compound	symmetry	case	experiment	theory	remark	result
orthorhombic Sc2Mo	Cmcm	-	-	r²SCAN	-	V/N 21 Å³/atom
orthorhombic Ca2ScO3	Immm	-	-	isotropic Eliashberg theory in r²SCAN	-	isotropic Migdal–Eliashberg critical temperature 0.2 K
orthorhombic yttrium orthochromite	-	-	density = 5780 kg/m³	r²SCAN+U	-	mass density 5.73 g/cm^3; signed distance to the hull of all other phases (positive above) -59 meV per atom
tetragonal barium dioxide	I4/mmm	-	-	Boltzmann equation in r²SCAN	-	r2SCAN average phonon linewidth-to-frequency ratio at 300 K 14.6 %
tetragonal LiBa2In7	P-4m2	-	-	r²SCAN	-	London magnetic penetration depth of the defect-free crystal (r2SCAN plus any SOC correction) 72 nm; clean-limit coherence length (r2SCAN, with any SOC correction) 1126 nm; product λ⟨ω²⟩ of EPC constant and mean square phonon frequency in r2SCAN, with any SOC correction 64 meV²; r2SCAN logarithmically averaged phonon energy ħω_log, with the spin-orbit coupling correction if any 7.5 meV
orthorhombic Zn2GaO2N	Cmc2_1	-	-	derived from AMSET without the carriers' screening of phonons (r²SCAN's bands fitted to HSE06's, with spin-orbit coupling), and from the phonons' Boltzmann equation (r²SCAN)	-	figure of merit zT at 600 K and optimal electron doping, with κl scaled from its 300 K value 0.0098
Zr3Ag4Zn2	Cccm	(130) surface	-	r²SCAN+rVV10	-	surface energy σ 2.0 J/m2
1T-zirconium(IV) telluride	P-3m1	-	-	r²SCAN+rVV10	-	phonon mean free path at 50% cumulative lattice thermal conductivity at 300 K (BTE, r2SCAN) 44.2 nm; four-phonon contribution to the total scattering rate of heat-carrying phonons at 300 K (BTE, r2SCAN) 5.0 %
CaHg2Cd	Fm-3m	-	-	r²SCAN+rVV10	-	formation enthalpy -0.4 eV/atom
HgZnTe2	P-4m2	-	-	Boltzmann equation in r²SCAN+rVV10	-	r2SCAN BTE coherent share of κ_lat at 300 K 4.73 %; r2SCAN Boltzmann-transport lattice thermal conductivity anisotropy (highest/lowest direction) at 300 K 1.60; lowest principal lattice thermal conductivity at 300 K from the phonon Boltzmann equation with r2SCAN force constants 1.05 W/m-K; average phonon linewidth-to-frequency ratio at 300 K from the Boltzmann transport equation with r2SCAN 4.04 %; orientation-averaged phonon thermal conductivity at 300 K from r²SCAN Boltzmann transport calculations 1.47 W/m-K
tetragonal La4Cu2O	I4/mmm	-	-	r²SCAN+rVV10	-	total magnetic moment per atom 0.0 μB per atom
orthorhombic Y3ScS6	Pnnm	(2 1 0) slab	-	r²SCAN	may be polar	surface energy σ 0.9 J/m2
tetragonal TaIr8	I4/mmm	(1 1 0) slab	-	r²SCAN	-	surface energy σ 3.0 J/m2
CuPN2	I-42d	-	-	AMSET without the carriers' screening of phonons (r²SCAN's bands fitted to HSE06's, with spin-orbit coupling)	-	hole mobility at 600 K (AMSET) 3 cm² V⁻¹ s⁻¹; (S²σ)_max for hole doping (AMSET, T = 600 K) 12.6 μW/(cm K²); Seebeck coefficient calculated with AMSET at 600 K and a hole concentration of 10¹⁹ cm⁻³ 624 μV K⁻¹; ZT_max (p-type, T = 600 K, κph assumed) 0.68; hole drift mobility along the second-best axis at T = 600 K from AMSET 4 cm² V⁻¹ s⁻¹; intrinsic hole–polar-phonon scattering rate at 600 K 92.4 per ps
FeTiO3	P-1	-	FeTiO3 (ilmenite, R-3): refractive index = 2.7 (at 589 nm, in the basal plane)	HSE06, on the structure from r²SCAN+U, of the electrons alone, at long wavelengths	-	birefringence Δn 0.171; index of refraction (n) 2.296
Ba2PdIn3	Cm	-	-	isotropic Eliashberg theory in r²SCAN	-	isotropic Migdal–Eliashberg critical temperature 0.0 K